DFT results

B on Si's site next to B on Si's site in 3C-SiC (space group F-43m) (3C polytype, charge -1, spin 1/2, about Cs symmetry, nucleus: Si with 4 C at 1.88 to 1.90 Å, 4.92 Å from the atom with the most spin, mean of 2 alike) was studied in HSE06 hybrid DFT (remark: the isotropic part lacks core polarization), where its isotropic HFCC of ²⁹Si equals -9.89 MHz and its ²⁹Si anisotropic HFCC A_aniso (A∥ = A_iso + 2A_aniso) equals -2.18 MHz.